Within PBEsol, Ga2AuPdZr2 (P-3m1) (P-3m1-ordered, unlike-pair fraction 38%) (remark: doubtful) is found to have an energy relative to the P-3m1 order with 25% unlike pairs of 2.758 meV/atom.